With HSE06, we obtain for a pair made of Li at the Al position and Ti at the Al position (Li<sub>Al</sub>–Ti<sub>Al</sub>) in wurtzite AlN (P6<sub>3</sub>mc, no. 186) (charge 0, spin 1/2, about Cs symmetry, nucleus: N with 4 Al at 1.89 to 1.90 Å, 2.89 Å from the atom with the most spin) an isotropic hyperfine parameter A<sub>iso</sub> of ¹⁴N of 3.60 MHz, a nitrogen-14 anisotropic hyperfine parameter (A∥ − a)/2 of 2.51 MHz, an e²Qq/h (¹⁴N) of 0.20 MHz, a η<sub>EFG</sub> of 0.28, an atomic spin population (Voronoi partitioning) of 0.043 electrons and a N<sub>s</sub>↑ − N<sub>s</sub>↓ in the atom's PAW sphere of 0.002 electrons. With PBEsol on HSE06 geometries, we obtain for a pair made of N at the O position and an interstitial H atom (N<sub>O</sub>–H<sub>i</sub>) in θ-Al<sub>2</sub>O<sub>3</sub> (charge -1, spin 1/2, on the O site with 3 Al at a mean 1.83 Å, about Cs symmetry, nucleus: N with 1 H at 1.09 Å and 3 Al at 1.80 to 1.91 Å, part of the defect, 1.09 Å from the atom with the most spin) (remark: this charge is never the stable one) an isotropic hyperfine parameter A<sub>iso</sub> of ¹⁴N of 45.6 MHz, a nitrogen-14 anisotropic hyperfine parameter (A∥ − a)/2 of 4.89 MHz, an e²Qq/h (¹⁴N) of 2.03 MHz and an atomic spin population (Voronoi partitioning) of 0.097 electrons. With PBEsol on HSE06 geometries, we obtain for a pair made of Al at the B position and a B-on-N antisite defect (Al<sub>B</sub>–B<sub>N</sub>) in hexagonal BN (at the measured lattice, charge -1, spin 1/2, about Cs symmetry, nucleus: N with 3 B at 1.46 to 1.59 Å and 1 Al at 2.05 Å, 2.86 Å from the atom with the most spin) an isotropic hyperfine parameter A<sub>iso</sub> of ¹⁴N of 2.47 MHz, a nitrogen-14 anisotropic hyperfine parameter (A∥ − a)/2 of 0.37 MHz, an e²Qq/h (¹⁴N) of -0.42 MHz and an atomic spin population (Voronoi partitioning) of 0.005 electrons. With DD-PBE0 on HSE06 geometries, we obtain for Rh at the Ga position (Rh<sub>Ga</sub>) in wurtzite GaN (P6<sub>3</sub>mc, no. 186) (charge +1, spin 1/2, about C1 symmetry, nucleus: N with 3 Ga at 1.94 to 1.98 Å and 1 Rh at 2.00 Å, 2.0 Å from the atom with the most spin) an isotropic hyperfine parameter A<sub>iso</sub> of ¹⁴N of 22.2 MHz, a nitrogen-14 anisotropic hyperfine parameter (A∥ − a)/2 of 8.78 MHz, an e²Qq/h (¹⁴N) of 0.99 MHz and an atomic spin population (Voronoi partitioning) of 0.164 electrons. With PBEsol on HSE06 geometries, we obtain for Hg on Si's site in β-Si3N4 (P63/m) (charge 0, spin 1, about Cs symmetry, nucleus: N with 2 Si at 1.71 Å and 1 Hg at 2.16 Å, 3.15 Å from the atom with the most spin) an isotropic hyperfine parameter A<sub>iso</sub> of ¹⁴N of 5.03 MHz, a nitrogen-14 anisotropic hyperfine parameter (A∥ − a)/2 of 9.05 MHz, an e²Qq/h (¹⁴N) of 2.90 MHz and an atomic spin population (Voronoi partitioning) of 0.359 electrons. Calculations on a pair made of Al at the Mg position and N at the O position (Al<sub>Mg</sub>–N<sub>O</sub>) in periclase (MgO) (charge +1, spin 1/2, about C2v symmetry, nucleus: N with 1 Al at 1.98 Å and 5 Mg at 2.15 to 2.24 Å, part of the defect and with the most spin) with HSE06 yield an isotropic hyperfine parameter A<sub>iso</sub> of ¹⁴N of 13.8 MHz, a nitrogen-14 anisotropic hyperfine parameter (A∥ − a)/2 of 35.9 MHz, an e²Qq/h (¹⁴N) of 6.51 MHz, a η<sub>EFG</sub> of 0.18, an atomic spin population (Voronoi partitioning) of 0.780 electrons and a N<sub>s</sub>↑ − N<sub>s</sub>↓ in the atom's PAW sphere of 0.015 electrons. Calculations on a pair made of N at the O position and P at the Si position (N<sub>O</sub>–P<sub>Si</sub>) in O<sub>4</sub>SiZr (I4<sub>1</sub>/amd, no. 141) (charge +1, spin 1/2, about Cs symmetry, nucleus: N with 1 P at 1.63 Å and 2 Zr at 2.26 to 2.33 Å, part of the defect and with the most spin) with HSE06 yield an isotropic hyperfine parameter A<sub>iso</sub> of ¹⁴N of 24.7 MHz, a nitrogen-14 anisotropic hyperfine parameter (A∥ − a)/2 of 38.6 MHz, an e²Qq/h (¹⁴N) of 5.41 MHz, a η<sub>EFG</sub> of 0.71, an atomic spin population (Voronoi partitioning) of 0.842 electrons and a N<sub>s</sub>↑ − N<sub>s</sub>↓ in the atom's PAW sphere of 0.019 electrons. Calculations on a pair made of N at the O position and Si at the Y position (N<sub>O</sub>–Si<sub>Y</sub>) in cubic O<sub>3</sub>Y<sub>2</sub> (charge -1, spin 1/2, on the Y site with 6 O at a mean 2.28 Å, about C1 symmetry, nucleus: N with 1 Si at 1.74 Å and 3 Y at 2.41 to 2.47 Å, part of the defect, 4.38 Å from the atom with the most spin) with r2SCAN on HSE06 geometries (remark: this charge is never the stable one; in a test radical the isotropic part was over 25% off the all-electron value) yield an isotropic hyperfine parameter A<sub>iso</sub> of ¹⁴N of 1.11 MHz and a nitrogen-14 anisotropic hyperfine parameter (A∥ − a)/2 of 0.09 MHz. With PBEsol on HSE06 geometries, we obtain for a pair made of Al at the Si position and an O-on-N antisite defect (Al<sub>Si</sub>–O<sub>N</sub>) in N<sub>2</sub>OSi<sub>2</sub> (Cmc2<sub>1</sub>, no. 36) (charge -1, spin 1/2, about C1 symmetry, nucleus: N with 3 Si at 1.72 to 1.75 Å, 1.75 Å from the atom with the most spin) (remark: this charge is never the stable one) an isotropic hyperfine parameter A<sub>iso</sub> of ¹⁴N of 27.3 MHz, a nitrogen-14 anisotropic hyperfine parameter (A∥ − a)/2 of 2.73 MHz, an e²Qq/h (¹⁴N) of -2.06 MHz and an atomic spin population (Voronoi partitioning) of 0.063 electrons. Calculations on La on Hf's site next to N on O's site in HfZrO4 (Pc) (polar orthorhombic phase, Hf and Zr in alternate (001) planes, charge +1, spin 1/2, on the O site with 2 Hf and 2 Zr at a mean 2.19 Å, about C1 symmetry, nucleus: N with 1 O at 1.36 Å, 1 Hf at 2.15 Å, 1 Zr at 2.15 Å and 1 La at 2.64 Å, part of the defect and with the most spin) with DD-PBE0 on HSE06 geometries (remark: this charge is never the stable one) yield an isotropic hyperfine parameter A<sub>iso</sub> of ¹⁴N of 21.9 MHz, a nitrogen-14 anisotropic hyperfine parameter (A∥ − a)/2 of 34.9 MHz, an e²Qq/h (¹⁴N) of -6.19 MHz and an atomic spin population (Voronoi partitioning) of 0.656 electrons.